Simulation summary

* Ta4Nb2C5N (space group #8): PBEsol formation energy from the elements -0.43 eV atom⁻¹
* GaAlNP (space group #160): WC formation energy from the elements -0.41 eV atom⁻¹
* SrGeF6 (space group Fm-3m): LAK (remark: doubtful: it includes the strain energy of another functional's geometry) formation energy from the elements -3.34 eV atom⁻¹
* Ti-Co-Ga compound Ti3Co2Ga3 (space group #189): PBEsol formation energy from the elements -0.54 eV atom⁻¹
* SrZnO2 (strontium zinc oxide) (space group #152): r2SCAN formation energy from the elements -2.30 eV atom⁻¹
* Li2NbBiO6 (lithium niobium bismuth oxide) (space group #148): r2SCAN formation energy from the elements -2.04 eV atom⁻¹
* CsTlCaBrI3 (space group Imm2): PBEsol formation energy from the elements -1.52 eV atom⁻¹
* Ba2AuSb (space group Fm-3m): r2SCAN formation energy from the elements -1.12 eV atom⁻¹
* GaAl2As3 (gallium aluminum arsenide) (space group #36): r²SCAN+D3(BJ)-ATM formation energy from the elements -0.55 eV atom⁻¹
* Hf-Cu-Ga compound Hf2CuGa (space group #225): vdW-DF3-opt2 formation energy from the elements -0.30 eV atom⁻¹
* In5P4Sb (space group #44): BLYP formation energy from the elements -0.26 eV atom⁻¹
* ZrSn2S3Se3 (space group P3m1): rVV10 formation energy from the elements -0.79 eV atom⁻¹
* AgCuHgGeS4 (space group #82): HSE06 formation energy from the elements -0.36 eV atom⁻¹
* WZr2TiN2 (space group Amm2): SevenNet-0 (machine-learned potential) formation energy from the elements -0.91 eV atom⁻¹
* Si3Te4 (space group #166): r2SCAN (remark: doubtful: it includes the strain energy of another functional's geometry) formation energy from the elements 0.12 eV atom⁻¹
* Sc3GeTe2 (space group #71): HSE06 formation energy from the elements -1.25 eV atom⁻¹
* Ti2Pt2InSb (space group I-42d): r2SCAN formation energy from the elements -0.89 eV atom⁻¹
* Mo-Ir-Pt compound MoIrPt (space group #107): HSE06 (remark: doubtful: it includes the strain energy of another functional's geometry) formation energy from the elements -0.30 eV atom⁻¹
* Ga4SbAsBi2 (space group #82): PET-OMat-S (machine-learned potential) formation energy from the elements -0.08 eV atom⁻¹
* Zr2TiPdSi4 (space group Pm): LDA (remark: doubtful: it includes the strain energy of another functional's geometry) formation energy from the elements -0.73 eV atom⁻¹
* W-Ta-Al compound W2TaAl3 (space group #65): HSE06 formation energy from the elements -0.08 eV atom⁻¹
* CrAuTe4 (chromium gold telluride) (space group #10): optPBE-vdW (remark: not the ground state) formation energy from the elements -0.13 eV atom⁻¹
* NaBO2 (space group I-42d): SCAN+rVV10 formation energy from the elements -2.48 eV atom⁻¹; vs measured: NaBO2 (R-3c): formation enthalpy -977 kJ/mol (298 K)
* Ca4Ta2O9 (calcium tantalum oxide) (space group #176): r²SCAN+D3(BJ)-ATM formation energy from the elements -3.34 eV atom⁻¹
* Ti-Rh-Cu compound TiRhCu (space group #15): HSE06 formation energy from the elements -0.59 eV atom⁻¹
* Ba4H4IBr3 (space group #107): r2SCAN formation energy from the elements -1.67 eV atom⁻¹
* Zn2Ge2P3As (space group #5): LDA formation energy from the elements -0.11 eV atom⁻¹
* Au3Cu (space group Cmmm): optB88-vdW formation energy from the elements 0.01 eV atom⁻¹; vs measured: Au3Cu (phase not stated): formation enthalpy -16.1 kJ/mol (298 K)
* AlSe (aluminum selenide) (space group #194): LDA formation energy from the elements -0.36 eV atom⁻¹
* LaCaPtAl (space group R3m): r2SCAN formation energy from the elements -0.73 eV atom⁻¹
* RuRhGaGe (ruthenium rhodium gallium germanide) (space group #216): PBEsol formation energy from the elements -0.46 eV atom⁻¹
* Sn5Ge2Si3 (space group #44): MACE-MPA-0 (machine-learned potential) formation energy from the elements 0.10 eV atom⁻¹